compound; symmetry; theory; heat of formation [eV atom⁻¹]
Pb2GaSbS5; Cmc2_1; DFT-r2SCAN; -0.61
UCl3·7H2O; P-1; r²SCAN+rVV10; -1.30
RbLiSrCl4; P2_1/m; r²SCAN+rVV10; -2.49
Ta4Ga2N; Pbam; DFT-r2SCAN; -0.54
La2ScNiIr2Sn3; Amm2; DFT-r2SCAN; -0.76
LaZn3Al; Cmme; DFT-r2SCAN; -0.44
Cr2RhPuO8; Cmmm; r²SCAN+U; -2.16
Na2FeN2; Ibam; DFT-r2SCAN; -0.17
Tl3Cu2PdF9; P-3m1; DFT-r2SCAN; -1.81
Hf2V3Ge; P6_3/mmc; DFT-r2SCAN; -0.32
LaMgRh; Pnma; DFT-r2SCAN; -0.62
Ba3SnTe4; P4/mmm; r²SCAN+rVV10; -1.60
KMg4Mn6O15; Im-3m; r²SCAN+U; -2.34
Hf4IrBi2; I4/mcm; DFT-r2SCAN; -0.51
Ca5Cu2Rh2O12; P1; r²SCAN+U; -2.00
Re2SeS3; P-1; r²SCAN+rVV10; -0.62